First-principles data

## SeO2 in P212121
the Bethe-Salpeter equation (on r²SCAN's bands) results
BSE binding energy of the lowest singlet exciton: 0.990 eV
energy of the first bright exciton relative to the lowest singlet exciton: 12 meV
E(first non-dark singlet) − E(S_1): 12 meV
first bright exciton's total oscillator strength: 2.07 per nm³
oscillator strength of the first bright exciton along its strongest polarization direction: 6.2 per nm³
singlet–triplet exchange splitting of the lowest exciton: 396.1 meV